Calculated properties

Within HISS + transition-state theory with a kT/h prefactor, •Si≡(Ge,O,Si) dangling bond near the interface of the HfO2/SiO2/Si0.75Ge0.25(001) stack with the Si0.75Ge0.25 strained to Si (0.6 Å into the Si0.75Ge0.25 from interface 1, the upper (001) face of Si0.75Ge0.25 against SiO2, total charge +1, reaction: Si-H + H in a bond of the channel → bare Si + H2) (remark: one path at one site in one model; the same calculation in HSE06 missed its lab check) is found to have a log10 of the zero-point-corrected forward rate per second (at 125 °C) of 1.8, a log10 of the zero-point-corrected forward rate per second (at 400 °C) of 6.6, a log10 of the zero-point-corrected reverse rate per second (at 125 °C) of 2.7 and a log10 of the zero-point-corrected reverse rate per second (at 400 °C) of 7.1.

oxygen vacancy with incorporated nitrogen near the interface between amorphous HfO2 and the amorphous In3GaZn2O8 beneath it (at a depth of 0.0 Å in amorphous HfO2 from interface 2) was studied in r2SCAN (remark: one site in one model; includes a wider rearrangement of the stack; a lower structure may be missing; not checked against measurements), where its passivation reaction energy (negative if exothermic) exchanging atoms with N2 molecules (Fermi level at mid-gap of amorphous In3GaZn2O8) equals 2.50 eV and its passivation reaction energy (negative if exothermic) from NH3, releasing 3/2 H2 (Fermi level at mid-gap of amorphous In3GaZn2O8) equals 3.49 eV.

Within optB88-vdW//rev-vdW-DF2, Co/Si-terminated CoSi(100): SiI3OC(CH3)(CHC(CH3)(O))* -> SiI2OC(CH3)(CHC(CH3)(O))* + I* (remark: the same calculation in rev-vdW-DF2 missed its lab check; a lower, chelated state may have been missed) is found to have an activation barrier from the adsorbed reactant of 0.24 eV.

One triplet O2 molecule in Si36O75H6 model of amorphous SiO2 with a 1:6 OH-to-Si ratio (at the bottleneck of one simulation cell, in a ring of 10 Si and 10 O, centered 2.28 Å from the nearest atom of the unperturbed glass, shortest O–O contact 2.58 Å) was studied in PBE0-D3(BJ) on r²SCAN+rVV10 geometries (remark: not checked against measurements; the glass is a bond-switching model; the search can miss sites where the gas takes an electron or reacts), where its barrier to permeation (highest point of the easiest path through the glass, relative to the free gas) equals 0.36 eV and its barrier to diffusion (highest point of the easiest path through the glass, relative to the lowest site) equals 0.55 eV.

the surface reaction C5H5* + O* → cyclo[CCHCHCHCH]* + OH* over Ir(111) was studied in optB88-vdW//rev-vdW-DF2 (remark: the same calculation in rev-vdW-DF2 missed its lab check), where its activation barrier from the separately adsorbed reactants equals 1.71 eV.

Within HSE06 (relaxed in HSE06), the fluorine-on-oxygen substitutional defect in InGaZnO4 (amorphous, low density, 4.75 g/cm³) (O site originally coordinated by three Zn at 1.95, 2.00 and 2.05 Å and one In at 2.06 Å) (remark: a learned potential made the glass; not checked against measurements; one site in one model) is found to have a reaction energy of filling the O vacancy (negative if favourable) (from ½F2, charge 0 when empty and +1 when filled, Fermi level at the conduction band minimum) of -4.27 eV and a reaction energy of filling the O vacancy (negative if favourable) (from ½F2, charge +2 when empty and +1 when filled, Fermi level at the conduction band minimum) of -4.69 eV.

an N dangling bond (backed by three Ga) with O in place of the N near the interface of Al2O3 on GaN(0001) (1.2 Å from the Al2O3/N-face GaN(000-1) interface (interface 2), on the GaN side) was studied in HSE06 (remark: one site in one model; not checked against measurements), where its passivation reaction energy (negative if exothermic) exchanging atoms with O2 molecules and N2 molecules (Fermi level at mid-gap of GaN) equals -4.12 eV.

A Cl atom (in Cl3Hf; bonded to Hf; one of 3 alike) of the adsorbed product of the step Si-H* + HfCl4 → Si-HfCl3* + HCl on H-terminated Si0.5Ge0.5(100)-(2×1) (one H per dimer atom) (coverage = 0.82/nm2) was studied in HSE06 ΔSCF on r²SCAN+rVV10 geometries (remark: its lab check passed, but had no case like this; one random arrangement of the alloy; the product may have lower forms), where its core-level Cl 2p3/2 binding energy (from the vacuum level of the adsorbate-free surface, calibrated to one measured line) equals 204.36 eV.